First-principles data

| crystal | space group | case | theory | remark | result |
|---|---|---|---|---|---|
| SrCaAg2 | P4/mmm | - | v2-sregTM | - | density of electronic states g(E) within roughly 0.4 eV on either side of the Fermi level 0.691 states/eV per atom |
| SnSb2Te4 | R-3m, rhombohedral | Tl-on-Sn substitution, 1-in-4 replacement | MACE-MPA-0 (machine-learned potential) | doubtful: it includes the strain energy of another functional's geometry | ΔE_sub 0.10 eV |
| SrNiCuSi | R3m, rhombohedral | (11-20)-oriented surface, 8.1 Å thick film | HSE06 | - | density of electronic states g(E) within roughly 0.2 eV on either side of the Fermi level 0.399 states/eV per atom |
| strontium tin oxide | Imma, orthorhombic | Hf-on-Sr substitution, 1-in-8 replacement | PBEsol | - | ΔE_sub 1.67 eV |
| Sc4Ni2ZnGa | R-3m | - | r²SCAN | - | density of electronic states g(E) within roughly 0.2 eV on either side of the Fermi level 0.623 states/eV per atom |
| Ta3Mo3C5N | P2 | - | PBEsol | - | theoretical band gap 0.00 eV |
| Sc4SiTe3 | P2/c | Se substituting for Te (site 1 of 3), 1 in 12 | r2SCAN+SOC | - | density of electronic states g(E) within roughly 0.4 eV on either side of the Fermi level 0.451 states/eV per atom |
| Sr4ZnHg3O8 | R-3m, rhombohedral | - | MACE-MPA-0+D3(BJ) (machine-learned potential) | - | incompressibility 62 GPa |
| Nb6MnRh | Pm-3, cubic | Au-on-Rh substitution, 1-in-4 replacement | PBEsol | - | density of electronic states g(E) within roughly 0.4 eV on either side of the Fermi level 0.934 states/eV per atom |
| RhAsTe | - | (001) surface slab, approximately 12 Å thick, with Bi on the outermost As sites | HSE06 | - | theoretical band gap 0.46 eV |
| Ag2Al | P21/m, monoclinic | - | TM | doubtful: it includes the strain energy of another functional's geometry | formation enthalpy -0.06 eV per atom |
| AsNF2 | Cmc21 | - | DD-RSH-CAM | - | theoretical band gap 7.72 eV |
| UV2 | Fd-3m, cubic | - | r2SCAN+rVV10 | - | density of electronic states g(E) within roughly 0.4 eV on either side of the Fermi level 1.593 states/eV per atom |
| La2Ni3AlGe4 | P-4m2, tetragonal | Ga-on-Ge substitution (site 1 of 3), 12.5% Ga doping | HSE06 | - | density of electronic states g(E) within roughly 0.4 eV on either side of the Fermi level 0.315 states/eV per atom |
| Pd5In | R32, rhombohedral | neutral B interstitial defect, 24-atom supercell | rev-vdW-DF2 | - | density of electronic states g(E) within roughly 0.4 eV on either side of the Fermi level 0.651 states/eV per atom |
| La3IrPd2Sn3 | P-62m, hexagonal | - | PET-OMat-S (machine-learned potential) | - | incompressibility 86 GPa |